ScNbO4 (scandium niobate) (space group No. 36)
functional: r2SCAN+rVV10
formation energy from the elements: -3.27 eV per atom

Ag2GaBSe4 (space group I-4)
functional: vdW-DF3-opt2
remark: doubtful: it includes the strain energy of another functional's geometry
formation energy from the elements: -0.24 eV per atom

Ca2O2BrCl2 (space group No. 12)
functional: r2SCAN+rVV10
formation energy from the elements: -2.12 eV per atom

LuY3Sb2Te2 (space group No. 8)
functional: DFT (PBEsol)
formation energy from the elements: -1.28 eV per atom

Pt2ZrS2Te4 (space group No. 156)
functional: optB88-vdW
formation energy from the elements: -0.53 eV per atom

KIBr2 (space group R-3m)
functional: SevenNet-l3i5 (machine-learned potential)
formation energy from the elements: -1.06 eV per atom

AgLa2Sr (space group No. 99)
functional: DFT (PBEsol)
formation energy from the elements: -0.08 eV per atom

Cs3Rb2CuSb2 (space group R-3m)
functional: SevenNet-0+D3(BJ) (machine-learned potential)
formation energy from the elements: -0.33 eV per atom

PtSnS2Te2 (space group No. 156)
functional: rev-vdW-DF2
formation energy from the elements: -0.36 eV per atom

ScYN2 (space group Pmmm)
functional: PET-OMAD-S (machine-learned potential)
formation energy from the elements: -1.94 eV per atom

Ag3LiI4 (space group No. 121)
functional: r2SCAN meta-GGA
formation energy from the elements: -0.70 eV per atom

VHfSe3Te (space group No. 156)
functional: rVV10
formation energy from the elements: -0.77 eV per atom

Ba4AsI5 (space group No. 12)
functional: HSE06 hybrid DFT
formation energy from the elements: -1.94 eV per atom

GaTi2C (space group No. 160)
functional: r2SCAN meta-GGA
formation energy from the elements: -0.85 eV per atom

Mg4KSb3 (space group No. 166)
functional: r2SCAN meta-GGA
formation energy from the elements: -0.60 eV per atom

TiWS2Se2 (space group No. 160)
functional: SCAN+rVV10
formation energy from the elements: -0.97 eV per atom

V2SiMoC4 (space group No. 156)
functional: r2SCAN meta-GGA
formation energy from the elements: 0.07 eV per atom

BiPO4 (bismuth(III) phosphate) (space group No. 63)
functional: optB86b-vdW
formation energy from the elements: -2.12 eV per atom
expt.: BiPO4 (monoclinic, P21/c): formation enthalpy = -1173 kJ/mol

Au2HfYGe2 (space group No. 164)
functional: MACE-MPA-0 (machine-learned potential)
formation energy from the elements: -0.57 eV per atom

ZnBeSe2 (space group No. 26)
functional: PBEsol+D3(BJ)
remark: doubtful: it includes the strain energy of another functional's geometry
formation energy from the elements: -0.65 eV per atom

Ag4SiGeSe6 (space group Cm)
functional: vdW-DF3-opt2
remark: doubtful: it includes the strain energy of another functional's geometry
formation energy from the elements: -0.15 eV per atom

SrCaPtAu (space group F-43m)
functional: DFT (PBEsol)
formation energy from the elements: -0.71 eV per atom

InGaBAlSb4 (space group No. 6)
functional: DFT (PBEsol)
formation energy from the elements: 0.16 eV per atom

SnZnZr6 (space group No. 200)
functional: HSE06 hybrid DFT
formation energy from the elements: -0.23 eV per atom